DFT results

1. K3Gd(PO4)2 (space group P21/m): r2SCAN depth of the opposite-spin VBM below the overall VBM 0.02 eV, opposite-spin CBM relative to the overall CBM 1.18 eV
2. MnNb₃O₈ (space group Cm, no. 8): r2SCAN+U depth of the opposite-spin VBM below the overall VBM 1.97 eV, opposite-spin CBM relative to the overall CBM 0.07 eV
3. TlCdMoF₆ (space group P3̄1c, no. 163): r2SCAN+U depth of the opposite-spin VBM below the overall VBM 1.43 eV, opposite-spin CBM relative to the overall CBM 0.05 eV
4. Rb₂KCeF₆ (space group P2₁/c, no. 14): r2SCAN+U depth of the opposite-spin VBM below the overall VBM 4.70 eV, opposite-spin CBM relative to the overall CBM 0.03 eV
5. Na₃CeY₂S₆ (space group C2/m, no. 12): r2SCAN depth of the opposite-spin VBM below the overall VBM 2.00 eV, opposite-spin CBM relative to the overall CBM 0.07 eV
6. Fe(C₃H₆O)₂(SCN)₂ (space group P1̄, no. 2): r2SCAN+rVV10 depth of the opposite-spin VBM below the overall VBM 0.74 eV, opposite-spin CBM relative to the overall CBM 0.96 eV
7. Tl₂Pu₂TeSe₆ (space group C2/m, no. 12): r2SCAN+rVV10 depth of the opposite-spin VBM below the overall VBM 0.59 eV, opposite-spin CBM relative to the overall CBM 0.26 eV
8. Na₂FeF₆ (space group I4/mmm, no. 139): r2SCAN+U depth of the opposite-spin VBM below the overall VBM 1.43 eV, opposite-spin CBM relative to the overall CBM 1.94 eV